{"formula": "ScZr3N", "sg": "Pm-3m", "case": "neutral Zr vacancy, 35-atom cell, from the pure elements", "xc": "LDA", "remark": "doubtful: it includes the strain energy of another functional's geometry", "formation energy [eV]": 3.61}
{"formula": "Ba5Ag2Sn", "sg": "#69", "case": "neutral vacant barium site (site 1 of 3), 32-atom cell, from the pure elements", "xc": "LDA", "remark": "doubtful: it includes the strain energy of another functional's geometry", "formation energy [eV]": 1.59}
{"formula": "Pb3CdSnTe5", "sg": "#8", "xc": "r2SCAN+SOC", "remark": "doubtful: the gap is so narrow that the bands may be inverted", "hole mass (harmonic mean over directions) [m_e]": 0.078}
{"formula": "H3Sn2PCO3Cl2", "sg": "#2", "case": "nitrogen incorporated on the carbon sublattice, 1 in 4", "xc": "SCAN+rVV10", "remark": "doubtful: it includes the strain energy of another functional's geometry", "substitution energy [eV]": 1.09}
{"formula": "Au9Sn", "sg": "#12", "case": "(100) surface, 14.0 Å film", "xc": "PBEsol", "calculated band gap [eV]": 0.00}
{"formula": "t-HfO2", "case": "(101) surface, 5.8 Å film", "xc": "HSE06", "calculated band gap [eV]": 5.85, "experiment": "bulk HfO2 (monoclinic, P21/c): band gap = 5.7 eV"}
{"formula": "Pb3Sn3Se2Te4", "sg": "#8", "case": "neutral lead-on-tellurium antisite (site 2 of 4), 36-atom cell, from the pure elements", "xc": "WC", "remark": "doubtful: it includes the strain energy of another functional's geometry", "formation energy [eV]": 1.83}
{"formula": "Ba2CdB2O6", "case": "slab model of the (100) surface, about 8 Å thick, with Sr for the outermost Ba", "xc": "PBEsol+SOC", "calculated smallest direct gap [eV]": 2.663}
{"formula": "Zn2PAt", "sg": "#122", "case": "(110) surface, 4.2 Å film", "xc": "HSE12", "ionization energy [eV]": 6.35}
{"formula": "Sr2SO5", "sg": "#5", "xc": "r2SCAN", "remark": "doubtful: the cell and its end members may not have kept one structure", "energy of mixing from SrS3 and SrO3 in the Aea2 structure [meV/atom]": -290.4}
{"formula": "YCo2Si2", "sg": "#139", "case": "neutral cobalt-on-silicon antisite, 25-atom cell, from the pure elements", "xc": "r2SCAN", "formation energy [eV]": 2.75}
{"formula": "MgLaCu2", "sg": "#194", "case": "(10-10) surface, 4.0 Å film", "xc": "HSE06", "work function [eV]": 2.83}
{"formula": "InBP2", "sg": "#156", "case": "(11-20) surface, 9.0 Å film", "xc": "r2SCAN", "ionization energy [eV]": 4.97}
{"formula": "HfNbTi2O8", "sg": "#25", "case": "nitrogen incorporated on the oxygen sublattice (site 8 of 8), 1 in 16", "xc": "PBEsol+DMFT", "largest lasting moment of a d shell in the paramagnet [μB]": 0.094, "largest instantaneous moment of a d shell [μB]": 1.360}
{"formula": "Rb2PbTe2", "sg": "#72", "xc": "HSE06", "calculated widest gap near the Fermi level [eV]": 1.911, "calculated gap between filled and empty levels [eV]": 1.911}
{"formula": "ZrNb2VN4", "sg": "#44", "case": "(100) surface, 7.4 Å film", "xc": "BLYP", "work function [eV]": 3.04}